Computed values

According to DFT-r2SCAN, rocksalt HgSe (#225) (external pressure of 1.5 GPa) has a mean density of states in a window of roughly ±0.2 eV centred on EF of 0.493 states/eV per atom and an average vF of 6.304 10⁵ m/s.
At the DFT-PBEsol level, TiAuNiGa intermetallic (#216) shows a mean density of states in a window of roughly ±0.2 eV centred on EF of 0.614 states/eV per atom and an average vF of 3.871 10⁵ m/s.
According to r²SCAN-L, ZrPdAuIn intermetallic (#216) (biaxially strained by +2% in the (111) plane, cell otherwise fixed) has a mean density of states in a window of roughly ±0.2 eV centred on EF of 0.471 states/eV per atom, an average vF of 5.576 10⁵ m/s, an energy difference ΔE with respect to the unstrained lattice of 13.36 meV atom⁻¹ and an average in-plane stress (tensile positive) of 5.505 GPa.
According to DFT-r2SCAN, Fe3As (P63/mmc) has a mean density of states in a window of roughly ±0.2 eV centred on EF of 0.476 states/eV per atom, a spin polarization P close to the Fermi level of -30.34 %, a G_VRH of 46.65 GPa, a polycrystalline Young's modulus (Hill) of 125.8 GPa, a largest local spin magnetic moment μ_spin of 2.788 μ_B and an energy relative to the Pm-3m phase of 33.42 meV atom⁻¹.
According to MS0, Ni3AgSb2Bi (Cm) (+1.5% uniaxial strain along [001]) has a mean density of states in a window of roughly ±0.2 eV centred on EF of 0.436 states/eV per atom.
According to DFT-HSE06, NbRh2Co intermetallic (#40) has a mean density of states in a window of roughly ±0.2 eV centred on EF of 0.495 states/eV per atom.
According to DFT-r2SCAN, Mg4CuPdGe2 (P-6m2) has a mean density of states in a window of roughly ±0.2 eV centred on EF of 0.323 states/eV per atom.
According to BLYP, the lead tin zinc selenide PbSnZnSe3 (#107) (external pressure of 4 GPa) (remark: doubtful: the average over energy may be far from the value at the Fermi level itself, and can even change the other way) has a mean density of states in a window of roughly ±0.2 eV centred on EF of 0.131 states/eV per atom.
At the MS2 level, La2Pt3Hg3 (Amm2) shows a mean density of states in a window of roughly ±0.2 eV centred on EF of 0.519 states/eV per atom.
According to r²SCAN+SOC, the yttrium aluminum sulfide Y4AlS3 (#139) has a mean density of states in a window of roughly ±0.2 eV centred on EF of 0.249 states/eV per atom.
At the DFT-r2SCAN level, Sc4BSb2 (#139) (biaxially strained by -3% in the (100) plane) shows a mean density of states in a window of roughly ±0.2 eV centred on EF of 0.612 states/eV per atom and an average in-plane stress (tensile positive) of -6.986 GPa.
According to LDA+SOC, fluorite-type PtSn2 (Fm-3m) (-1.5% biaxial strain in the (111) plane) has a mean density of states in a window of roughly ±0.2 eV centred on EF of 0.375 states/eV per atom and an average vF of 7.939 10⁵ m/s.